crystal  case  method  remark  result
amorphous gallium-zinc oxide (5:1 Ga:Zn)  Ga atom (bonded to 5 O; 3.68 Å from the defect) at interstitial H (charge -1; as H on metal; nearest metals Ga at 1.6 Å, Ga at 2.1 Å, Ga at 2.5 Å, Ga at 3.0 Å and Ga at 3.7 Å)  r²SCAN  such values missed their lab check; a learned potential made the glass; usually not the lowest form at this charge; includes a lasting rearrangement of the glass  quadrupole interaction constant C_Q of the ⁷¹Ga nucleus 7.1 MHz; asymmetry parameter η of the electric field gradient tensor 0.84
In-Ga-Zn oxide (amorphous, 1:4:1 metal atomic ratio)  Ga atom (bonded to 5 O; 2.41 Å from the defect) at interstitial H (charge -1; as a hydroxyl; nearest metals Ga at 2.4 Å, Ga at 2.6 Å, Zn at 2.7 Å, Ga at 2.8 Å and In at 3.0 Å)  LAK on r2SCAN geometries  such values missed their lab check; a learned potential made the glass; it may ionize in a larger cell; metals trap two of the electrons, and in HSE06 such forms are almost never as stable as charge +1  quadrupole interaction constant C_Q of the ⁷¹Ga nucleus -13.3 MHz
am-Ga2O3  Ga atom (bonded to 4 O; 3.71 Å from the defect) at an O vacancy holding one H (charge +1; as H on metal; the missing O was bonded to 3 Ga; nearest metals Ga at 1.9 Å, Ga at 2.1 Å, Ga at 2.1 Å, Ga at 3.0 Å and Ga at 3.2 Å)  HSE06 on r2SCAN geometries  such values missed their lab check; a learned potential made the glass; the sign means little, as η is near 1  quadrupole interaction constant C_Q of the ⁷¹Ga nucleus -22.4 MHz
amorphous gallium-zinc oxide (2:1 Ga:Zn)  Ga atom (bonded to 4 O at 1.80 to 1.87 Å), defect-free, quenched sample 4  r2SCAN with semicore states  such values missed their lab check; a learned potential made the glass  quadrupole interaction constant C_Q of the ⁷¹Ga nucleus 14.3 MHz